DFT results

Cd$_{2}$O$_{6}$TcV (P2$_{1}$/c)
functional: r2SCAN+U
net magnetic moment: 0.0 μB per atom

B$_{3}$GeNa (Cmcm)
functional: DFT-r2SCAN
density: 3.41 g/cm³
energy above competing phases: -14 meV/atom
cohesive energy: 4.84 eV/atom

Ga8RuU2 (P4/mmm)
functional: DFT-r2SCAN
bulk modulus: 100 GPa

FeO$_{6}$P$_{2}$ (C2/c)
functional: r2SCAN+U
density: 3.24 g/cm³
energy above competing phases: -38 meV/atom

TiFeCoGe (P4/nmm), no spin
functional: DFT-r2SCAN
density: 8.23 g/cm³
cohesive energy: 4.79 eV/atom
states at Fermi level: 0.58 per eV per atom

Rh2TaGa (Fm-3m)
functional: DFT-r2SCAN
net magnetic moment: 0.1 μB per atom

zinc chromate (Fd$\bar{3}$m)
functional: DFT-r2SCAN
formation energy: -1.7 eV per atom

elpasolite Br$_{6}$Cs$_{2}$LuNa
functional: r2SCAN+rVV10
density: 4.55 g/cm³
energy above competing phases: -15 meV/atom
cohesive energy: 3.70 eV/atom
measured: Br6Cs2LuNa (Fm-3m): density = 4.3 g/cm³ (Ce-doped)